Computed values

| crystal | symmetry | functional | reciprocal of the direction-averaged inverse hole effective mass [m0] | GH [GPa] | E_Hill [GPa] | C11 [GPa] | C12 [GPa] |
|---|---|---|---|---|---|---|---|
| PbTl2Se2O8 | R-3m | GGA-PBEsol | 2.554 | 9.15 | 25.30 | 50.92 | 39.19 |